Simulation summary

amorphous Ga2O3, O atom (bonded to 3 Ga; 3.10 Å from the defect) at interstitial H (charge -1; as H on metal; nearest metals Ga at 1.5 Å, Ga at 2.4 Å, Ga at 3.1 Å, Ga at 3.2 Å and Ga at 3.3 Å) by r²SCAN (remark: such values missed their lab check; a learned potential made the glass; usually not the lowest form at this charge) → C_Q (e²qQ/h) of ¹⁷O 5.56 MHz, quadrupolar asymmetry parameter η_Q 0.61
amorphous In-Ga oxide (In:Ga = 1:5), O atom (bonded to 3 Ga; 3.68 Å from the defect) at an O vacancy (charge +2; the missing O was bonded to 1 In and 2 Ga; nearest metals Ga at 2.2 Å, Ga at 2.4 Å, Ga at 2.8 Å, Ga at 2.8 Å and In at 2.9 Å) by LAK on r²SCAN geometries (remark: such values missed their lab check; a learned potential made the glass) → C_Q (e²qQ/h) of ¹⁷O 4.83 MHz
non-crystalline Ga-Zn oxide of metal composition Ga:Zn = 1:5, O atom (bonded to 4 Zn; 3.84 Å from the defect) at interstitial H (charge -1; as a hydroxyl; nearest metals Ga at 2.4 Å, Zn at 2.4 Å, Zn at 2.8 Å, Zn at 3.0 Å and Zn at 3.1 Å) by HSE06 on r²SCAN geometries (remark: such values missed their lab check; a learned potential made the glass; metals trap two of the electrons, and in HSE06 such forms are almost never as stable as charge +1; includes a lasting rearrangement of the glass) → C_Q (e²qQ/h) of ¹⁷O -1.92 MHz
amorphous In-Ga-Zn oxide (In:Ga:Zn = 10:1:1), O atom (bonded to 4 In and 1 Zn at 2.19 to 2.46 Å), defect-free, quenched sample 7 by r²SCAN with semicore states (remark: such values missed their lab check; a learned potential made the glass) → C_Q (e²qQ/h) of ¹⁷O 0.72 MHz
non-crystalline In-Ga oxide of metal composition In:Ga = 2:1, O atom (bonded to 4 In; 3.71 Å from the defect) at an O vacancy (charge +2; the missing O was bonded to 2 In and 1 Ga; nearest metals Ga at 1.9 Å, In at 2.5 Å, In at 2.8 Å, In at 3.2 Å and In at 3.6 Å) by r²SCAN (remark: such values missed their lab check; a learned potential made the glass; includes a lasting rearrangement of the glass) → C_Q (e²qQ/h) of ¹⁷O 2.32 MHz, quadrupolar asymmetry parameter η_Q 0.50
amorphous In-Ga-Zn oxide (In:Ga:Zn = 3:1:2), O atom (bonded to 2 In and 1 Ga; 2.38 Å from the defect) at interstitial H (charge -1; as H on metal; nearest metals Zn at 1.7 Å, In at 1.8 Å, In at 2.8 Å, In at 2.8 Å and Ga at 3.4 Å) by HSE06 on r²SCAN geometries (remark: such values missed their lab check; a learned potential made the glass; usually not the lowest form at this charge) → C_Q (e²qQ/h) of ¹⁷O 5.62 MHz
amorphous In-Ga-Zn oxide (In:Ga:Zn = 1:2:1), O atom (bonded to 1 In, 2 Ga and 1 Zn; 3.29 Å from the defect) at an O vacancy (charge +2; the missing O was bonded to 2 In, 1 Ga and 1 Zn; nearest metals In at 2.3 Å, In at 2.5 Å, Ga at 2.5 Å, Zn at 2.5 Å and In at 3.3 Å) by HSE06 on r²SCAN geometries (remark: such values missed their lab check; a learned potential made the glass) → C_Q (e²qQ/h) of ¹⁷O -2.81 MHz
amorphous indium gallium zinc oxide with an atomic ratio of In:Ga:Zn = 1:3:6, O atom (bonded to 4 Zn; 2.60 Å from the defect) at an O vacancy holding one H (charge -1; as H on metal; the missing O was bonded to 1 Ga and 3 Zn; nearest metals Zn at 1.5 Å, Ga at 1.7 Å, Zn at 2.0 Å, Zn at 2.3 Å and Ga at 3.5 Å) by HSE06 on r²SCAN geometries (remark: such values missed their lab check; a learned potential made the glass; metals trap two of the electrons, and in HSE06 such forms are almost never as stable as charge +1) → C_Q (e²qQ/h) of ¹⁷O -2.23 MHz
amorphous In-Ga oxide (In:Ga = 1:2), O atom (bonded to 3 In; 1.45 Å from the defect) at interstitial H (charge -1; as a hydroxyl; nearest metals In at 2.5 Å, In at 2.5 Å, Ga at 2.5 Å, Ga at 2.6 Å and In at 2.6 Å) by r²SCAN (remark: such values missed their lab check; a learned potential made the glass; metals trap two of the electrons, and in HSE06 such forms are almost never as stable as charge +1) → C_Q (e²qQ/h) of ¹⁷O 3.84 MHz, quadrupolar asymmetry parameter η_Q 0.29
amorphous indium gallium zinc oxide with an atomic ratio of In:Ga:Zn = 4:1:1, O atom (bonded to 2 In and 1 Ga; 3.38 Å from the defect) at an O vacancy (charge +2; the missing O was bonded to 2 In and 1 Zn; nearest metals Zn at 1.9 Å, In at 1.9 Å, In at 2.3 Å, In at 3.1 Å and In at 3.2 Å) by HSE06 on r²SCAN geometries (remark: such values missed their lab check; a learned potential made the glass) → C_Q (e²qQ/h) of ¹⁷O 5.57 MHz
non-crystalline In-Ga oxide of metal composition In:Ga = 1:1, O atom (bonded to 1 In and 3 Ga; 3.93 Å from the defect) at interstitial H (charge +1; as a hydroxyl; nearest metals Ga at 2.5 Å, In at 2.6 Å, Ga at 2.6 Å, Ga at 2.7 Å and In at 2.8 Å) by LAK on r²SCAN geometries (remark: such values missed their lab check; a learned potential made the glass; includes a lasting rearrangement of the glass) → C_Q (e²qQ/h) of ¹⁷O 2.79 MHz
non-crystalline In-Zn oxide of metal composition In:Zn = 1:1, O atom (bonded to 4 In at 2.12 to 2.45 Å), defect-free, melt-quenched sample 5 by r²SCAN with semicore states (remark: such values missed their lab check; a learned potential made the glass) → C_Q (e²qQ/h) of ¹⁷O -1.54 MHz
amorphous indium gallium zinc oxide with an atomic ratio of In:Ga:Zn = 5:1:3, O atom (bonded to 2 In and 1 Ga; 3.10 Å from the defect) at an O vacancy holding one H (charge +1; as H on metal; the missing O was bonded to 4 In; nearest metals In at 2.0 Å, In at 2.0 Å, In at 2.3 Å, In at 3.6 Å and In at 3.6 Å) by r²SCAN (remark: such values missed their lab check; a learned potential made the glass) → C_Q (e²qQ/h) of ¹⁷O 5.61 MHz, quadrupolar asymmetry parameter η_Q 0.37
amorphous indium gallium zinc oxide with an atomic ratio of In:Ga:Zn = 1:4:1, O atom (neighbours Ga at 1.83 Å (which has 4 O), Zn at 1.95 Å (4 O), Ga at 1.96 Å (3 O); 2.96 Å from the defect) at an O vacancy with one H 2.0 Å away (charge -1; as H on metal; the missing O was bonded to 1 In and 2 Ga; the metals nearest to the vacant site are Ga at 1.5 Å, In at 1.6 Å, Ga at 2.3 Å, Ga at 3.3 Å and Zn at 3.6 Å) by LAK on r²SCAN geometries (remark: such values missed their lab check; a learned potential made the glass; metals trap two of the electrons, and in HSE06 such forms are almost never as stable as charge +1) → C_Q (e²qQ/h) of ¹⁷O 5.90 MHz, quadrupolar asymmetry parameter η_Q 0.50
amorphous indium gallium zinc oxide with an atomic ratio of In:Ga:Zn = 2:3:1, O atom (bonded to 2 In and 1 Ga; 3.26 Å from the defect) at an O vacancy with one H 5.5 Å away (charge +1; as H on metal; the missing O was bonded to 1 In and 2 Ga; the metals nearest to the vacant site are Ga at 1.8 Å, Ga at 2.1 Å, In at 2.3 Å, Ga at 2.8 Å and Ga at 3.3 Å) by LAK on r²SCAN geometries (remark: such values missed their lab check; a learned potential made the glass) → C_Q (e²qQ/h) of ¹⁷O 5.18 MHz
amorphous indium gallium zinc oxide with an atomic ratio of In:Ga:Zn = 2:1:3, O atom (bonded to 3 In and 1 Zn; 2.62 Å from the defect) at interstitial H (charge -1; as a hydroxyl; nearest metals Zn at 2.5 Å, In at 2.5 Å, Zn at 2.5 Å, Zn at 2.6 Å and In at 2.7 Å) by LAK on r²SCAN geometries (remark: such values missed their lab check; a learned potential made the glass; it may ionize in a larger cell; metals trap two of the electrons, and in HSE06 such forms are almost never as stable as charge +1) → C_Q (e²qQ/h) of ¹⁷O 1.75 MHz